| Formula | Space group | Case | Theory | Surface energy [J/m²] |
|---|---|---|---|---|
| ZnBiF6 (0001) | P-31c | terminated by half a plane of Zn over 3 F | r²SCAN | 0.14 |